Calculated properties

Within r²SCAN+rVV10, Cs1 I1 O6 Sb4 [P6/mmm] is found to have a calculated VBM–CBM gap of 2.77 eV.

rutile FeF2 [P42/mnm] was studied in PBE+U, where its net magnetic moment μ equals 0.00 μ_B/atom. Measurements on FeF2 (amorphous) find a saturation moment per atom of 1.3 μB (film, approximate; saturated at high field, below 21 K, magnetization).

Within DFT-PBE, Be1 Ni2 Si2 [P-3m1] is found to have an E_form of -0.46 eV per atom.

Na2 O6 Ti1 U1 [R3] was studied in DFT-r2SCAN, where its E_form equals -2.95 eV per atom.